First-principles data

rev-vdW-DF2 predicts that monoclinic SnHgAu2S3Te in Cm, No. 8 has a density of electronic states g(E) within roughly 0.2 eV on either side of the Fermi level of 0.212 states/eV per atom.